At the HSE06 level, a Ga dangling bond (backed by three N) after Cl addition, near the interface of SiO2 on the polar faces of Al0.25Ga0.75N (site in Al0.25Ga0.75N, distance to interface 1 = 0.6 Å, Al0.25Ga0.75N(0001) metal face next to SiO2) (remark: one site in one model; one charge is only metastable; a lower structure may be missing; the passivant also bonds to other atoms; the passivant doesn't stay bonded at the defect; the defect moves or rebonds away from this site; a nearby site is lower; a lower state of another sort isn't counted; this method missed its lab check) shows a (0/-1) charge transition level above the VBM of Al0.25Ga0.75N of 4.26 eV and a (0/-2) charge transition level above the VBM of Al0.25Ga0.75N of 4.08 eV.